At the evGW@r2SCAN level, La4Y3AlO12 [P-1] ((100) in-plane biaxial strain of -1.2%) shows a calculated band gap of 8.18 eV.
At the DFT (LDA) level, Pd2Ni2GeSi [P4mm] (remark: doubtful: it includes the strain energy of another functional's geometry) shows an energy of formation of -0.61 eV per atom.
According to r2SCAN+rVV10+SOC, Hg8Ge [I4/mmm] has a density of states within about 0.2 eV of the Fermi level of 0.387 states/eV per atom.
At the PET-OMat-S (machine-learned potential) level, Sn2Hg6Se6TeS [Imm2] shows a volume of 25.6 Å³ per atom.
In the lab, unstrained NiO (Fm-3m) shows an ordered moment of 2 μB (for Ni, bulk). According to SCAN, nickel monoxide [Cmce] (same cell size and shape as CuO) has a largest spin moment on one atom of 1.686 μB.
According to PET-OMat-S (machine-learned potential), Ti3Ni2Zn [P4/mmm] (remark: without LO-TO splitting) has a top optical phonon of 275 cm⁻¹.
At the DFT (r2SCAN) level, HfTi3O8 [Immm] (+1.6% [100] uniaxial strain) shows a hole mass (harmonic mean over directions) of 2.018 m_e, an energy relative to the unstrained cell of 3.389 meV/atom and a uniaxial stress, positive in tension of 6.149 GPa.
According to hybrid DFT (HSE06), MgMoF6 [R-3] (remark: doubtful: it includes the strain energy of another functional's geometry) has an energy of formation of -3.04 eV per atom.
At the hybrid DFT (HSE06) level, TlNa4Cl5 [Immm] shows an elastic Debye temperature of 217.9 K.
According to Stillinger-Weber (force field), Cd4HgZnSe6 [P3m1] has a shear modulus (Hill average) of 28.18 GPa, a Young's modulus (Hill average) of 72.29 GPa, an elastic constant C11 of 98.77 GPa, an elastic constant C12 of 38.10 GPa, an elastic constant C13 of 32.57 GPa and an elastic constant C33 of 94.99 GPa.
According to DFT (PBEsol), Sr2TiPtO6 [I4/m] has a lowest optical phonon at the zone centre (negative if imaginary) of -41.03 cm⁻¹.
According to DFT (PBEsol), Fe3Tl2B2 [Cmmm] has a density of states within about 0.2 eV of the Fermi level of 0.629 states/eV per atom, a spin polarisation near the Fermi level of -37.22 % and a largest spin moment on one atom of 2.692 μB.